{"formula": "BiO2 (bismuth tetroxide)", "sg": "P4_2/mnm, no. 136", "case": "relaxed from Imma", "xc": "r2SCAN", "density of states within about 0.4 eV of the Fermi energy [states/eV per atom]": 0.340, "ΔE relative to the rutile structure [meV per atom]": -1.37}
{"formula": "Ru5NiSi6", "sg": "C2/m, no. 12", "xc": "vdW-DF-cx", "density of states within about 0.4 eV of the Fermi energy [states/eV per atom]": 0.429}
{"formula": "Zr3Co3Zn2Hg", "sg": "Ama2, no. 40", "case": "Pm-ordered, unlike-pair fraction 67%", "xc": "PBEsol", "density of states within about 0.4 eV of the Fermi energy [states/eV per atom]": 0.845, "degree of spin polarisation around EF [%]": -2.88, "maximum spin magnetic moment on a single atom [μB]": 0.387, "energy relative to the Amm2 ordering with 33% unlike pairs [meV per atom]": 15.70}
{"formula": "U2Fe3Si", "sg": "P6_3/mmc, no. 194", "xc": "r2SCAN", "remark": "doubtful: a missing or small moment may come from starting with too little spin, or none", "density of states within about 0.4 eV of the Fermi energy [states/eV per atom]": 1.335}